Within PBEsol, Rb2MgCl2I2 [No. 139] is found to have a lowest zone-center optical phonon frequency (negative if imaginary) of 37.47 cm^-1.